{"formula": "NH3 adsorbed on Ru(0001) precovered with 2.9 CH2CHCH2 per nm²", "case": "1.02 nm² cell", "xc": "r2SCAN+rVV10//rev-vdW-DF2", "remark": "the same calculation in rev-vdW-DF2 missed its lab check on clean surfaces", "E_ad (negative = bound) [eV]": -0.79, "ΔΔE_ads vs. clean surface (positive = weaker binding) [eV]": 0.51}
{"formula": "aqueous oxidation of the Si-H bond of Si(SiH3)(PH2)(OH)-H (a cluster model of silicon with phosphorus) by peracetic acid", "case": "multistep oxidation in 1 M etchant with 3 extra explicit solvent waters", "xc": "ωB97M-V/SMD//B3LYP-D4", "remark": "this method missed its lab check; in ωB97M-V/SMD it lies below a neighboring minimum, so is no barrier from that side", "Gibbs free energy of the first transition state (Si-O bond formation and H transfer) relative to the separated reactants at 25 °C [kJ/mol]": 65.8}
{"formula": "uncoated rutile-phase SnO2(110)", "case": "ordered monolayer of the phosphonic acid C8H19O3P (R-PO(OH)2 → RPO3H* + H*, R = octyl, H* on a surface anion), grafting density 2.33 molecules/nm², 1 per simulation cell", "xc": "optB88-vdW on rev-vdW-DF2 geometries", "remark": "not checked against measurements; sensitive to the slab's thickness; protons moved, so the layer isn't quite the equation's product", "average reaction energy per adsorbate (uncoated surface and gas as reference, negative = favourable) [eV]": -4.58}
{"formula": "α-cristobalite SiO2(101) surface with 4.9 single silanol groups per nm²", "case": "surface O atom (bonded to H and Si, and to Co of the adsorbate; level with the adsorbate-free surface's top heavy atom) beside the adsorbed product of the step O-H* + Co(iPr-amd)2 → O-Co(iPr-amd)* + HiPr-amd (iPr-amd = N,N'-diisopropylacetamidinato), at a coverage of 0.61/nm²", "xc": "r2SCAN ΔSCF on r2SCAN+rVV10 geometries", "remark": "its lab check passed, but had no case like this; the product may have lower forms", "O 1s core-level binding energy (CLBE, from the surface's pre-adsorption vacuum level, aligned to one measured peak) [eV]": 539.16, "O 1s CLS relative to the substrate component [eV]": 1.19, "O 1s core-level shift excluding final-state screening, relative to the same line of the substrate [eV]": 1.09, "final-state contribution to the O 1s core-level shift relative to the substrate peak [eV]": 0.10}
{"formula": "InGaZnO4 quenched into the amorphous state at 3 K ps⁻¹", "case": "O atom (bonded to 2 In and 2 Zn; 3.08 Å from the defect) at an O vacancy with one H 3.4 Å away (charge -1; as H on metal; the missing O was bonded to 2 Ga and 2 Zn; the metals nearest to the vacant site are Zn at 1.3 Å, Zn at 1.6 Å, Ga at 2.3 Å, In at 2.8 Å and Ga at 3.2 Å)", "xc": "r²SCAN", "remark": "not checked against measurements; a learned potential made the glass; it may ionize in a larger cell; metals trap two of the electrons, and in HSE06 such forms are almost never as stable as charge +1; without the cell's charged background, about 0.2 eV higher per unit of positive charge; with the core hole its sign may differ", "O 1s binding energy shift in the initial-state approximation, relative to the O mean in the pristine film [eV]": 0.04, "initial-state contribution to the O 1s binding energy shift, referenced to the same atom with no defect present [eV]": -0.26}
{"formula": "magnesium on the gallium site near the interface of a-HfO2 on a-InGaZnO4", "case": "z = 3.1 Å into amorphous InGaZnO4, with z = 0 at interface 1", "xc": "TASK", "remark": "one site in one model; shallow levels aren't counted; includes a wider rearrangement of the stack", "q(E_F = E_VBM), a-InGaZnO4 [e]": 1, "stable charge state at the CBM of amorphous InGaZnO4 [e]": -1}
{"formula": "antipolar orthorhombic (Pbca) ZrO2 with Al on 12.5% of the cation sites and compensating vacancies on 3.12% of the O sites, with the dopants filling adjacent cation planes in turn, normal to the polar phase's a axis", "case": "fully relaxed Zr28Al4O62 supercell", "xc": "LDA", "remark": "not checked against measurements", "computed band-gap energy (counting any defect levels) [eV]": 3.49}
{"formula": "the gas-phase dissociative ionization e⁻ + Sc(OH)(OEt)2 → Sc(OH)(OEt)⁺ + OEt + 2 e⁻", "xc": "r2SCAN-D4//ωB97X-D3(BJ)", "remark": "not checked against measurements; a structure keeps a stray imaginary mode", "reaction threshold energy from thermochemistry at 0 K [eV]": 10.35}
{"formula": "mono-F-terminated Si(100)-(2×1) (one F bonded to each dimer atom)", "case": "etch step Br(g) → Br (on its neighbour Si), with the surface's Si-Si parted (the first reaction of Br• near the Si-Si dimer bond of (*Si)2(*SiF)SiF), A = 1.18 nm² per surface cell", "xc": "r2SCAN+rVV10", "remark": "this method missed its lab check on barriers; a barrierless path may exist; a lower path may exist; another bond may react more easily; its electronic state is in doubt; other bonds change too; semilocal DFT tends to lower or remove radicals' barriers; the etchant has already bound at the start; the path was followed in a higher electronic state; the saddle covers only part of the step; the saddle may be that of another motion", "reverse barrier [eV]": 0.28}
{"formula": "m-hafnium dioxide", "case": "v_Hf–W_Hf pair, total magnetic moment 0 μB for q = 0 and 1 μB for q = -1", "xc": "r²SCAN", "remark": "one charge is never the lowest (negative U); from an extrapolated curve; such values missed their lab check", "Franck–Condon relaxation energy in charge state 0 after a vertical transition from charge state -1 [eV]": 2.49}
{"formula": "monoclinic zirconium oxide", "case": "Ir_Zr defect, charge +3, spin 2, about C1 symmetry, nucleus: O with 1 Ir at 1.98 Å and 3 Zr at 2.21 to 2.46 Å, 1.98 Å from the atom with the most spin", "xc": "r2SCAN on HSE06 geometries", "remark": "in a test radical the isotropic part was over 25% off the all-electron value", "¹⁷O isotropic hyperfine coupling constant [MHz]": -5.59, "anisotropic part b of the ¹⁷O hyperfine interaction (A∥ = a_iso + 2b) [MHz]": -2.93}
{"formula": "HfO2, tetragonal, S.G. P42/nmc, cation sites 12.5% Sc and 6.25% W", "case": "fully relaxed, single Hf26Sc4W2O64 SQS", "xc": "HSE06", "remark": "not checked against measurements; the tetragonal cell is distorted, and is tetragonal only on average", "computed band-gap energy (counting any defect levels) [eV]": 4.58}
{"formula": "dissociation of adsorbed HCOOH into adsorbed HCOO and H on CO-precovered Mo(110) (10.7 CO per nm²)", "case": "lateral cell area: 1.12 nm²", "xc": "optB88-vdW//rev-vdW-DF2", "remark": "the same calculation in rev-vdW-DF2 missed its lab check on clean surfaces' barriers; any barrier to entering the layer is left out", "transition-state energy relative to the gas-phase reactant [eV]": 0.16}
{"formula": "amorphous Ga-Zn mixed oxide with a molar Ga-to-Zn ratio of 1:2", "case": "O atom (bonded to 2 Ga and 1 Zn; 2.46 Å from the defect) at an O vacancy with one H 3.9 Å away (charge -1; as H on metal; the missing O was bonded to 1 Ga and 3 Zn; the metals nearest to the vacant site are Zn at 1.5 Å, Zn at 1.6 Å, Zn at 1.8 Å, Zn at 2.0 Å and Zn at 3.3 Å)", "xc": "HSE06 on r2SCAN geometries", "remark": "such values missed their lab check; a learned potential made the glass; metals trap two of the electrons, and in HSE06 such forms are almost never as stable as charge +1", "¹⁷O C_Q [MHz]": -4.74}
{"formula": "(111) surface of β-PbF2", "case": "reaction Pb(HCOO)* + F* + HCOOH(g) → Pb(HCOO)2* + HF(g) at a top Pb atom (originally bonded to 7 F), A = 1.35 nm² per surface cell", "xc": "ωB97M-V//r2SCAN+rVV10", "remark": "not checked against measurements; may include a rearrangement of the surface", "ΔE of ligand uptake [eV]": -0.15}
{"formula": "CCH2CHCCCHCHC(a) → CCH2CHCC(a) + CHCHC(a) on the iridium (100) surface", "xc": "harmonic transition-state theory on rev-vdW-DF2", "remark": "this method missed its lab check on barriers", "log10 k_f(200 °C) in s⁻¹": -4.6, "log10 k_f(300 °C) in s⁻¹": -1.4, "log10 k_f(400 °C) in s⁻¹": 0.8, "log10 k_b (s⁻¹ per site, unit coverages) at 300 °C": 0.9}